Simulation summary

With r2SCAN, we obtain for Pd1 Y3 in Pnma a bulk modulus B of 54 GPa.
With r2SCAN+rVV10, we obtain for CoNb3Se8 in P2/m a net magnetization of 0.1 μB/atom.
With r2SCAN, we obtain for Rh1 Ru1 S4 in P2_1/c a net magnetization of 0.0 μB/atom.
Experimentally, LiVO3 (C2/c) has a density of 3.0005 g/cm³ (monoclinic). Calculations on clinopyroxene-type LiVO3 with r2SCAN+rVV10 yield a volumetric mass density of 3.10 g/cm3, an energy above the convex hull of competing phases of 14 meV atom⁻¹ and a cohesive energy of 5.57 eV/atom.
Calculations on Hf1 S6 Zr1 in Pm with optB86b-vdW yield a volumetric mass density of 4.67 g/cm3 and an energy above the convex hull of competing phases of 0 meV atom⁻¹.
Calculations on a N5 Sc4 Ta1(10-12) slab in P6_3/mmc with r2SCAN+rVV10 yield a work function of 3.4 eV.
Calculations on Mn6 N5 in C2/m with r2SCAN yield a max. atomic moment of 3.32 Bohr magnetons, a volume magnetization μ0M of 0.00 T, an abs((N_↑ − N_↓)/(N_↑ + N_↓)) at EF of 0.00 % and an E(lowest non-FM order) − E(FM) of -214 meV per magnetic atom.
With r2SCAN+rVV10, we obtain for Hf1 Rb4 Se4 in P4_2/nmc a net magnetization of 0.0 μB/atom.